Task: estimate the rVV10 result for LaFe2CoC in #123 (remark: doubtful: it includes the strain energy of another functional's geometry).
Answer: E_form 0.16 eV/atom